Calculated properties

thermal ALD of Ni2Si on Ni-terminated δ-Ni2Si(100) (axes b < a < c) from NiCp2, then SiH3CH3, doses: 10 Pa for 2 s then 100 Pa for 10 s, with 5 s purges by a mean-field microkinetic model on RPBE//rev-vdW-DF2 (worse than guessing on published processes) (remark: this model missed its lab check; the model has no sink for the precursor's carbon, so any that stays limits growth; saturation is unsure, as dense layers rebuild the surface; no growth of Ni2Si, with solid C favoured; that may be false, as this functional puts deposition too far uphill) → net Ni growth per cycle (300 °C) 0.00 atoms/nm², net Si growth per cycle (300 °C) 0.00 atoms/nm², net Ni growth per cycle (400 °C) 0.00 atoms/nm², net Si growth per cycle (400 °C) 0.00 atoms/nm²